Computed values

Calculations on HfPt$_{6}$Cu in P4/mmm with r2SCAN meta-GGA yield a mean Bader basin volume (Hf) of 11.1 Å³, a mean Bader basin volume (Pt) of 16.8 Å³ and a mean Bader basin volume (Cu) of 10.3 Å³.
With r2SCAN meta-GGA, we obtain for MgFeRh$_{4}$Zn$_{2}$ in P4/mmm a shear modulus of 83.2 GPa, a Young's modulus of 216 GPa, a Poisson ratio of 0.30, a density of 9.52 g/cm³, a hydrostatic bulk modulus of 179 GPa and a universal anisotropy index of 0.55.
With r2SCAN meta-GGA, we obtain for Ca$_{2}$RhIr$_{2}$ in Immm an energy of formation of -0.4 eV per atom.
With r2SCAN meta-GGA, we obtain for Ba$_{4}$SrH$_{10}$ in R$\bar{3}$m a hole mass (in the ab plane) of 0.51 m_e and a hole mass (along c) of 0.73 m_e.
With r2SCAN meta-GGA, we obtain for Nb$_{4}$FeCo in I422 a log moment slope with log volume of 3.32 and a hydrostatic bulk modulus of 180 GPa.
With r2SCAN meta-GGA, we obtain for BaIr$_{4}$B$_{4}$ in P4$_{2}$/n an absorption of a small sphere in water (400 to 700 nm) of 12 μm²/μm³ and an absorption of a small sphere in water (700 to 1350 nm) of 4.9 μm²/μm³.
With r2SCAN meta-GGA, we obtain for LaCoRuGa$_{2}$ in I$\bar{4}$m2 a plasma frequency of 2.09 eV, a rms Fermi velocity of 3.10 ×10⁵ m/s, a resistivity times mean free path of 37.5 ×10⁻¹⁶ Ω m², a lowest plasma frequency of 1.85 eV, a highest plasma frequency of 2.20 eV and a resistivity times mean free path along best axis of 34.8 ×10⁻¹⁶ Ω m².
With r2SCAN meta-GGA, we obtain for MoCoP in P$\bar{6}$2m a mean spins with what they induce (Co) of 0.20 μB.
Calculations on NaCuPuTe$_{3}$ in Cmcm with r2SCAN+rVV10 yield a field gradient Vzz (Na) of -0.25 ×10²¹ V/m², a field gradient's asymmetry (Na) of 0.04, a quadrupole coupling size (Na) of 0.628 MHz, a highest NQR line (Na) of 0.314 MHz, a field gradient Vzz (Cu) of 0.31 ×10²¹ V/m² and a field gradient's asymmetry (Cu) of 0.37.
Calculations on K2H2P2O6·H2O in P21/c with r2SCAN shifted to the HSE06 gap yield a refractive index at 589 nm (perpendicular to the bc plane) of 1.54, a refractive index at 589 nm (along b) of 1.54 and a refractive index at 589 nm (along c) of 1.56.
Calculations on Ca$_{4}$NpN$_{5}$ in I4/m with r2SCAN meta-GGA yield an electron mass (in the ab plane) of 21 m_e.
Calculations on BaTeSe in C2 with r2SCAN+rVV10 yield a mean Bader basin volume (Ba) of 28.6 Å³, a mean Bader basin volume (Te) of 43.4 Å³ and a mean Bader basin volume (Se) of 38.4 Å³.
Calculations on Bi$_{2}$MnTiO$_{6}$ in R3 with HSE06 hybrid DFT yield a calculated least direct gap of 3.35 eV and a calculated band gap with spin-orbit coupling of 2.79 eV.
Calculations on Cs$_{2}$KV$_{3}$F$_{12}$ in P$\bar{1}$ with r2SCAN+U yield an elastic constant (C11) of 45.7 GPa, an elastic constant (C12) of 16.4 GPa, an elastic constant (C13) of 15.0 GPa, an elastic constant (C22) of 64.2 GPa, an elastic constant (C23) of 34.4 GPa and an elastic constant (C33) of 72.6 GPa.
With r2SCAN meta-GGA, we obtain for Na$_{4}$Pt$_{3}$ in P6/mmm a states at Fermi level with spin-orbit coupling of 0.34 per eV per atom and a cohesive energy with spin-orbit coupling of 3.06 eV/atom.
Calculations on MnPt$_{6}$Al in P4/mmm with r2SCAN meta-GGA yield a unscreened plasma energy of free electrons of 5.51 eV, a least unscreened plasma energy over polarisations of 5.34 eV, a lowest plasmon of 21.74 eV, a plasmonic quality −ε1/ε2 at 633 nm of 0.01, a sunlight absorbed by an opaque piece of 37 % and a daylight through a 10 nm film of 17 %.